formula	symmetry	functional	result	measured
Ni₁₀KGe₅	P4/mmm, tetragonal	r2SCAN	density 7.26 g/cm³; energy above competing phases 100 meV/atom; cohesive energy 4.33 eV/atom; states at Fermi level 0.36 per eV per atom	-
PtRhSb₂	P3̄m1, trigonal	r2SCAN	density 11.28 g/cm³; energy above competing phases 2 meV/atom; cohesive energy 4.53 eV/atom; states at Fermi level 0.45 per eV per atom	-
AlZn₅Pt₂	P4/mmm, tetragonal	r2SCAN	density 11.04 g/cm³; energy above competing phases 39 meV/atom; cohesive energy 3.28 eV/atom; states at Fermi level 0.18 per eV per atom	-
rock-salt LaAs	-	r2SCAN+rVV10	density 6.03 g/cm³; cohesive energy 5.48 eV/atom; states at Fermi level 0.02 per eV per atom	cohesive energy 1039 kJ/mol (heats of formation)